Computed values

Compound & Space group & Theory & Formation energy [eV/atom] \\
\hline
ZrSc2Y2P3 & Imm2, orthorhombic & r²SCAN+rVV10 & -1.34 \\
CsZr3F13 & P-3m1 & r²SCAN+rVV10 & -3.97 \\